Computed values

Li4AlOsO6 (C2); r²SCAN; average volume per atom 8.6 Å³ per atom